Calculated properties

Crystal	Space group	System	Functional	Remark	Result
tetragonal Y2AgGa	P4/mmm	at 6 GPa	PBE+SOC	-	density of states within about 0.2 eV of the Fermi level 0.632 states/eV per atom
delta′-NbN	P63/mmc	-	DFT-PBE	-	density of states within about 0.2 eV of the Fermi level 0.205 states/eV per atom; mean Fermi velocity 4.495 10⁵ m/s
YNb3C3	P-6m2	-3% biaxial strain in the (0001) plane	DFT-PBE	-	density of states within about 0.2 eV of the Fermi level 0.521 states/eV per atom; energy relative to the unstrained cell 29.74 meV/atom; mean in-plane stress, positive in tension -10.39 GPa
orthorhombic MnHg2Ga2	Fmmm	-3.6% biaxial strain in the (001) plane, other dimensions held	DFT-PBE	not the ground state	density of states within about 0.2 eV of the Fermi level 0.481 states/eV per atom; spin polarisation near the Fermi level -85.19 %; largest spin moment on one atom 1.336 μB
Ag	-	-	DFT-r2SCAN	-	density of states within about 0.2 eV of the Fermi level 0.258 states/eV per atom; mean Fermi velocity 14.70 10⁵ m/s
rhombohedral Ti5Al2C3	R-3m	+2% biaxial strain in the (0001) plane	DFT (LDA)	-	density of states within about 0.2 eV of the Fermi level 0.307 states/eV per atom; energy relative to the unstrained cell 12.25 meV/atom; mean in-plane stress, positive in tension 7.578 GPa
tetragonal CSi3	P-4m2	-	AM05	-	density of states within about 0.2 eV of the Fermi level 0.141 states/eV per atom
rhombohedral MoAl	R-3m	-	DFT-PBE	-	density of states within about 0.2 eV of the Fermi level 0.646 states/eV per atom; mean Fermi velocity 5.756 10⁵ m/s